{"compound": "tetragonal MgNiIr4Ga2", "space_group": "P4/mmm", "method": "r2SCAN", "net magnetic moment [μB/atom]": 0.3}
{"compound": "triclinic MnGe3Cl8", "space_group": "P1", "method": "r2SCAN+U+rVV10", "net magnetic moment [μB/atom]": 0.0}
{"compound": "trigonal FeNb2S4", "space_group": "P-3m1", "method": "r2SCAN+rVV10", "net magnetic moment [μB/atom]": 0.0}
{"compound": "monoclinic C6H6Cl2FeN2S2", "space_group": "C2/c", "method": "r2SCAN+rVV10", "net magnetic moment [μB/atom]": 0.0}
{"compound": "monoclinic La4IrAu2", "space_group": "C2/m", "method": "r2SCAN", "net magnetic moment [μB/atom]": 0.1}
{"compound": "monoclinic Na3Cd2USe6", "space_group": "C2/m", "method": "r2SCAN+rVV10", "net magnetic moment [μB/atom]": 0.0}
{"compound": "tetragonal AgPbFeF6", "space_group": "P42nm", "method": "r2SCAN+U", "net magnetic moment [μB/atom]": 0.0}
{"compound": "orthorhombic Fe2Ge", "space_group": "Pnma", "method": "r2SCAN", "net magnetic moment [μB/atom]": 1.7}